Calculated properties

PBEsol predicts that CoPd3 [P4/mmm] (at 4 GPa) has a mean atomic volume of 13.6 Å3/atom. GFN1-xTB (tight binding) gives CuPt-ordered InGaP₂ (under an applied pressure of 1.5 GPa) a mean atomic volume of 23.6 Å3/atom. PBEsol gives V2Al5 [P4/mbm] (-0.5% uniaxial strain along [100]) a mean atomic volume of 15.4 Å3/atom. PBEsol gives intermetallic Ag₂NiSn [Pmmn] a mean atomic volume of 16.1 Å3/atom. r2SCAN gives Ta3Zr2NbN3 [Cm] (+1% biaxial strain in the (001) plane) a mean atomic volume of 14.3 Å3/atom. PBE gives the tungsten aluminum nitride W₂AlN₃ [Immm] (under an applied pressure of 4 GPa) a mean atomic volume of 9.5 Å3/atom. PBE gives intermetallic PdCuAuIn [F4̄3m] (under an applied pressure of 5 GPa) a mean atomic volume of 16.0 Å3/atom. PBE predicts that intermetallic BaIn₄Ga₃ [P4/mmm] has a mean atomic volume of 26.9 Å3/atom.